Within r²SCAN, AuYBa2O6 [Fm-3m] is found to have a magnetic moment of 0.00 μB/atom.
spinel magnesium indium selenide was studied in r²SCAN, where its magnetic moment equals 0.00 μB/atom.
Within r2SCAN+rVV10, TiYO2N [P6_3/mmc] is found to have a magnetic moment of 0.00 μB/atom.
CuNiS4 [P21/c] was studied in r²SCAN, where its magnetic moment equals 0.00 μB/atom.
Within r²SCAN, Ta2Sn2O7 [Cc] is found to have a magnetic moment of 0.00 μB/atom.
Within r²SCAN, NaScRhH6 [F-43m] is found to have a magnetic moment of 0.00 μB/atom.
MnMo2B2 [P4/mbm] was studied in r²SCAN, where its magnetic moment equals 0.00 μB/atom.
MgCs3I4Br [I4/mcm] was studied in r2SCAN+rVV10, where its magnetic moment equals 0.00 μB/atom.
Within r²SCAN, GaRbSi2O6 [C222_1] is found to have a magnetic moment of 0.00 μB/atom.
BaHfCl6 [R-3] was studied in r2SCAN+rVV10, where its magnetic moment equals 0.00 μB/atom.
YbAg2 [Imma] was studied in r²SCAN, where its magnetic moment equals 0.00 μB/atom.
Within HSE, CdZnSeS [Pmm2] is found to have a magnetic moment of 0.00 μB/atom.
InZr2C MAX phase was studied in r²SCAN, where its magnetic moment equals 0.00 μB/atom.
Within r2SCAN+rVV10, O3-NaScO2 [R-3m] is found to have a magnetic moment of 0.00 μB/atom.
Ba2NBr [R-3m] was studied in r2SCAN+rVV10, where its magnetic moment equals 0.00 μB/atom.
PdSeS [P2_12_12_1] was studied in vdW-DF3-opt2, where its magnetic moment equals 0.00 μB/atom.